{"formula": "Ti2CSb", "sg": "P63/mmc", "xc": "r2SCAN+SOC", "DOS within ~0.2 eV of E_F [states/eV per atom]": 0.668}